First-principles data

| crystal | symmetry | case | functional | remark | result |
|---|---|---|---|---|---|
| triclinic WReTe$_4$ (tungsten rhenium telluride) | P-1 | two-dimensional crystal, layer number N = 1 | rev-vdW-DF2 | - | density of states within about 0.2 eV of the Fermi level 0.326 states/eV per atom |
| Ir$_2$NiGe$_4$ (iridium nickel germanide) | - | film, in (001) orientation,, approximately 11 Å thick, indexed in the unit cell of the ordered structure | LDA | - | density of states within about 0.2 eV of the Fermi level 0.518 states/eV per atom |
| cubic NiSeS(001) | P2$_1$3 | 14.2 Å thick | LDA | - | density of states within about 0.2 eV of the Fermi level 0.720 states/eV per atom |
| tetragonal Mg-Sc-Pd compound Mg$_2$Sc$_2$Pd | I4/mmm | - | r²SCAN | - | density of states within about 0.2 eV of the Fermi level 0.539 states/eV per atom |
| orthorhombic cobalt monogermanide(100) | Pnma | 5.4 Å thick | PBEsol | - | density of states within about 0.2 eV of the Fermi level 0.904 states/eV per atom; spin polarisation near the Fermi level -46.76 %; largest spin moment on one atom 1.036 μB |
| TaW3 | Immm | (010) surface, 6.7 Å film | rMS-RPBEl | doubtful | density of states within about 0.2 eV of the Fermi level 0.903 states/eV per atom |
| tetragonal Ni-Al compound NiAl$_2$(100) | I4/mmm | 4.0 Å thick | mBEEF | - | density of states within about 0.2 eV of the Fermi level 0.594 states/eV per atom |
| tetragonal Ti$_4$N$_5$ (titanium nitride) | I4/m | (100) face, 9.9 Å thick | r²SCAN | - | density of states within about 0.2 eV of the Fermi level 0.183 states/eV per atom |
| tetragonal Fe-Ni compound Fe$_4$Ni$_5$ | I4/mmm | - | HISS | - | density of states within about 0.2 eV of the Fermi level 0.264 states/eV per atom; spin polarisation near the Fermi level -22.82 %; largest spin moment on one atom 3.231 μB |
| orthorhombic TaWS$_4$ (tantalum tungsten sulfide) | Pmmn | two-dimensional crystal, 2-layer | r2SCAN+D3(BJ)+SOC | - | density of states within about 0.2 eV of the Fermi level 0.373 states/eV per atom |
| Y$_2$CoAl$_4$Ge$_2$ (yttrium cobalt aluminum germanide) | - | film, in (001) orientation,, thickness t ≈ 10 Å (ordered-cell indices), La substitution at the outermost Y sites | BEEF-vdW | - | density of states within about 0.2 eV of the Fermi level 0.595 states/eV per atom |
| orthorhombic Mn-Fe compound MnFe$_7$ | Cmmm | - | PBEsol | - | density of states within about 0.2 eV of the Fermi level 1.015 states/eV per atom; spin polarisation near the Fermi level 45.97 %; largest spin moment on one atom 2.189 μB |
| BaNiO2 | - | (100) film, about 14 Å thick, with Se for the outermost O | vdW-DF-cx | - | density of states within about 0.2 eV of the Fermi level 0.318 states/eV per atom; spin polarisation near the Fermi level 13.08 %; largest spin moment on one atom 0.092 μB |
| Bi3Se4 | R-3m | sheet, 2 layers | r2SCAN+D3(BJ) | - | density of states within about 0.2 eV of the Fermi level 0.351 states/eV per atom |
| tetragonal Mn-Fe-Al compound MnFeAl | P4/nmm | - | PBEsol | - | density of states within about 0.2 eV of the Fermi level 0.990 states/eV per atom; spin polarisation near the Fermi level 32.21 %; shear modulus (Hill average) 112.2 GPa; Young's modulus (Hill average) 278.3 GPa; elastic constant C11 293.3 GPa; elastic constant C12 89.62 GPa |
| monoclinic La$_6$GeTe$_5$(010) | C2/m | 20.2 Å thick | r²SCAN | - | density of states within about 0.2 eV of the Fermi level 0.559 states/eV per atom |